Co diffusion along the coincidence interface of Rh(111) with β-Si3N4(0001), matched at 25:3 surface cells, rotated by 30°, Si3N4 strained by 2% and 2% by RPBE (remark: the same calculation in r2SCAN missed its lab check; an idealized interface) => Em(Co_Rh–V_Rh) along [-101] 1.72 eV, Em(Co_Rh–V_Rh) along [1-21] 1.72 eV, cobalt interstitial or interstitialcy migration barrier in the [-101] direction 1.44 eV, cobalt interstitial or interstitialcy migration barrier in the [1-21] direction 1.44 eV